With DFT (PBEsol), we obtain for Ga3AsN2 (010) in Cmc21 (film thickness 8.9 Å) a surface energy of 1.1 J/m².
Calculations on FeAl in Pm-3m with DFT (PBE) yield a total magnetic moment per atom of 0.4 μB/atom.
Calculations on MgCdTeS in Cm with DFT (PBE) yield an avg. distance from S to its 4 NNs of 2.545 Å and an avg. distance from Te to its 4 NNs of 2.825 Å.
Calculations on the neutral Bi self-interstitial in NaBi in P4/mmm (Bi-rich case, periodic cell with 32 atoms) with DFT (PBE) yield a ΔEf of 1.9 eV.